{"compound": "α-quartz silicon(IV) oxide", "space_group": "P3221", "system": "complex formed by a P substitutional on Si and a P substitutional on Si (P_Si–P_Si), spin state with total moment 1 μB for defect charge -1 and 0 μB for defect charge -2, metastable form of the defect at charge -2", "method": "HSE06", "remark": "one charge is never the lowest (negative U); it has rearranged away from the named sites", "mass-weighted displacement ΔQ between the charge states (-1/-2) [amu^½ Å]": 9.10, "largest displacement of an atom between the charge states (-1/-2) [Å]": 0.99}
{"compound": "beta-Ga2O3", "space_group": "C2/m", "system": "C on O's site next to interstitial H, on the O site with 3 Ga neighbours at a mean 1.91 Å, net spin 1 μB at charge 0 and 0 μB at charge -1", "method": "HSE06", "remark": "one charge is never the lowest (negative U)", "mass-weighted displacement ΔQ between the charge states (0/-1) [amu^½ Å]": 2.25, "largest displacement of an atom between the charge states (0/-1) [Å]": 0.14}
{"compound": "elemental silicon", "system": "complex formed by a Se substitutional and a Cl interstitial (Se_Si–Cl_i), total spin moment of 0 μB in the +1 charge state and 1 μB in the 0 charge state", "method": "r²SCAN", "remark": "it has rearranged away from the named sites; depends on the cell's size", "mass-weighted displacement ΔQ between the charge states (+1/0) [amu^½ Å]": 0.39, "largest displacement of an atom between the charge states (+1/0) [Å]": 0.03}
{"compound": "sapphire (aluminum(III) oxide)", "system": "Sc substitutional on Al (Sc_Al), total spin moment of 1 μB in the +1 charge state and 0 μB in the 0 charge state", "method": "HISS", "mass-weighted displacement ΔQ between the charge states (+1/0) [amu^½ Å]": 1.98, "largest displacement of an atom between the charge states (+1/0) [Å]": 0.23}